First-principles data

* gaseous Mo(CO)5(PMe3), name: pentacarbonyl(trimethylphosphine)molybdenum: ωB97M-V without VV10//ωB97X-D3(BJ) dipole moment μ 5.13 D
* elementary step SiHCH3* → SiCH3* + H* on the Ni-terminated (100) surface of δ-Ni2Si (axes b < a < c): rev-vdW-DF2 TS Si···H distance (bond cleavage) 2.33 Å, TS imaginary mode frequency with a frozen slab (absolute value) 513 cm-1, Bader charge on the adsorbate in the transition state (net) 0.41 e, zero-point energy correction to the forward activation energy -0.07 eV
* amorphous SiOCN with 11% H and one added Ru atom, charge state -1, averaged over the lowest-energy site in each cell: r²SCAN (remark: the glass is a bond-switching model) Bader charge of Ru -0.20 e, M$_{tot}$ 1 Bohr magnetons
* amorphous InGaZnO4 (cooled at 270 K/ps), Zn atom (neighbours O at 1.89, 1.90, 1.95 and 2.27 Å; nearest metal Zn at 2.97 Å; 2.9 Å from the defect) at interstitial H (charge +1; as a hydroxyl; nearest metals Ga at 2.4 Å, Zn at 2.5 Å, Zn at 2.6 Å, In at 2.9 Å and Zn at 2.9 Å): r²SCAN (remark: such values missed their lab check; a learned potential made the glass; includes a lasting rearrangement of the glass) ⁶⁷Zn NQCC (C_Q) 40.5 MHz, η$_Q$ 0.39
* reaction [Cu(C$_2$HO$_4$)(H$_2$O)$_2$](aq) ⇌ [Cu(C$_2$O$_4$)(H$_2$O)]⁻(aq) + H$_2$O + H⁺(aq), ligand, in any protonation state: oxalate: ωB97M-V/SMD//B3LYP-D4 with no outer waters and a literature proton hydration energy (remark: this method missed its lab check; the method's mean absolute error on like measurements is 4.1 log units) acid dissociation constant (pKa) at 25 °C 0.8, Δ$_r$G⦵(25 °C) 4.8 kJ mol⁻¹
* amorphous SiO$_2$ bearing 4.1 OH groups per square nanometer, F atom (in FN; bonded to N; accepting an H bond from O) of reacted NF3 (split into FNO (with O from the slab, with no bond to the surface) and 2 × F (on Si)), areal coverage of 0.69 per square nanometer: r2SCAN+rVV10 (remark: one small patch, and a learned potential made the glass; the surface is metastable, as it has a lower form; other products may be lower) bond length d(F-N) 1.64 Å, H···A hydrogen-bond length (accepted from O) 1.67 Å, vertical position with respect to the top non-H surface atom prior to adsorption 1.1 Å
* gas-phase dissociation Ru(CO)3(CNMe)⁻ → Ru(CO)3 + CNMe⁻ (as loosely held pieces), CNMe: methyl isocyanide: ωB97M-V//ωB97X-D3(BJ) (remark: not checked against measurements) 0 K dissociation energy 3.21 eV
* clean Mo(110), surface Mo atom (bonded to H and 10 Mo, and to C of the adsorbate; level with the adsorbate-free surface's top heavy atom) beside intact adsorbed CoCp2, areal coverage of 0.89 per square nanometer: PBEsol ΔSCF on r2SCAN+rVV10 geometries (remark: its lab check passed, but had no case like this; partly dissociated, with a bond stretched by over 18%) molybdenum 3d5/2 electron binding energy below the Fermi level after calibration against a single experimental peak 227.73 eV, Mo 3d5/2 chemical shift referenced to the substrate's own Mo 3d5/2 line -0.16 eV
* dissociation of adsorbed SiI$_3$N(CH$_3$)$_2$ into adsorbed N(CH$_3$)$_2$ and SiI$_3$ on the Si-terminated Mo$_3$Si(110) surface: optB88-vdW//rev-vdW-DF2 (remark: not checked against measurements; an adsorbate has partly split) ΔE of reaction with adsorbates at infinite separation -1.13 eV
* wurtzite GaN with Sc on 50% of the cation sites, (0001) film at +2% biaxial strain, one quasi-random Ga24Sc24N48 cell, lowest unconstrained path found for polarization reversal in 48 formula units: HSE06 on r2SCAN+rVV10 geometries (remark: not checked against measurements) polarization switching barrier 44.3 meV per formula unit
* gas-phase dissociative ionization e⁻ + Hthd → (CH3)2CC(OH)CHC(O)C(CH3)3⁺ (rearranged) + CH3 + 2 e⁻, parent molecule: 2,2,6,6-tetramethyl-3,5-heptanedione (enol): PBE0-D3(BJ)//ωB97X-D3(BJ) thermodynamic threshold (T = 0 K) 8.72 eV
* Au_i in amorphous As$_2$Se$_3$, total charge +3, E$_F$ halfway between the band edges, sample mean over cells with the metal at each cell's lowest-energy site: HSE06 on r2SCAN geometries (remark: not checked against measurements; a learned potential made the glass; the guest binds to a flaw of the glass in some cells) solution energy referenced to the isolated Au atom -0.98 eV
* reaction 1/2 RuSi(s) + SiH3N(CH3)2(g) → 1/4 Ru2Si3(s) + 1/4 Si3N4(s) + 1/2 H2(g) + 2 CH4(g): RPBE//rev-vdW-DF2 (remark: not checked against measurements) reaction energy from total electronic energies -3.00 eV, free energy change of the reaction at 200 °C, 1 bar of each gas -3.67 eV, free energy change of the reaction at 300 °C, 1 bar of each gas -3.81 eV, free energy change of the reaction at 400 °C, 1 bar of each gas -3.94 eV
* polar orthorhombic (Pca21) ZrO2 with Gd on 6.25% of the cation sites and compensating vacancies on 1.56% of the O sites, (111) film at -2% biaxial strain, one quasi-random Zr30Gd2O63 cell, lowest unconstrained path found for polarization reversal in 32 formula units: GGA-PBEsol (remark: not checked against measurements; the polar phase is strongly distorted) polarization switching barrier 18.9 meV per formula unit
* isolated neutral Ni–Ge diatomic system, lowest electronic state obtained, classical binary collision, repulsive part of the potential only, energy in the centre-of-mass frame: scalar-relativistic PBE0 (remark: not checked against measurements) σ$_m$ at 100 eV 3.55 Å², σ$_m$ at 300 eV 2.27 Å², σ$_m$ at 1000 eV 1.22 Å², σ$_m$ at 3000 eV 0.616 Å²
* hexagonal silicon carbide (space group P6$_3$mc, hexagonal), interstitial sodium at a (0001) stacking fault, (4,1) in Zhdanov notation,, 4H polytype, Zhdanov stacking sequence running towards the silicon face, in the +1 charge state: PBEsol on rescaled r2SCAN geometries (VASP) (remark: not checked against measurements; uncertain by about 0.005 eV from the potential step across the fault) energy of segregation from the guest's lower-energy side of the polar fault to its preferred site within or next to the fault (negative when bound) 0.114 eV